compound, symmetry, theory, mixing enthalpy with respect to P4/mmm Ba2HfZrO6 and P4/mmm Ba2TiZrO6 [meV per atom]
Ba4HfTiZr2O12, I4/mmm, PBEsol, -0.249